Computed values

- elementary step BHOC(CH3)(CHC(CH3)(O))(ads) → acac(ads) + BH(ads) on the Ni(111) surface, acac: acetylacetonate: rev-vdW-DF2 (remark: not checked against measurements) reaction energy E_rxn, non-interacting separate adsorbates 0.61 eV